PET-OMat-S (machine-learned potential) run on Mn2SbPb (No. 187), +2% biaxial strain in the (0001) plane finished: volume per atom = 22 A^3/atom
optB88-vdW run on Ni3CdGe4O8 (Pm) (remark: not the ground state) finished: net magnetic moment μ = 0.4 Bohr magnetons per atom
LDA run on cadmium zinc oxide (Cd2ZnO3) (No. 12) finished: E_f = -1.0 eV/atom
r2SCAN run on α-Na2MoO4, +0.5% uniaxial strain along [001] finished: mass density = 3.660 g/cm³, mean nearest-neighbor separation = 1.947 Å, shortest Na–neighbor distance in the first coordination shell = 2.379 Å, longest Na–neighbour distance in the first coordination sphere = 2.396 Å, mean strain normal to the load axis = -0.114 %; vs measured: unstrained Na2MoO4 (cubic, H1_1 type, Fd-3m): density 3.6 g/cm³
PET-OMat-S (machine-learned potential) run on ordered W0.5Mo0.5N (No. 194) finished: E_f = -0.3 eV/atom
PET-OMAD-S (machine-learned potential) run on MgCd3S2Te2 (P3m1) finished: lowest q = 0 optical phonon frequency ν_opt (minus sign if imaginary) = 25.45 1/cm
MACE-MPA-0 (machine-learned potential) run on manganese cadmium tin oxide (MnCdSn2O6) (No. 146) finished: bulk modulus = 139 GPa
PBEsol run on indium arsenide (InAs), +2% uniaxial strain along [001] finished: theoretical bandgap energy = 0.0 eV; vs measured: unstrained InAs (cubic, F-43m): band gap 0.36 eV (300 K)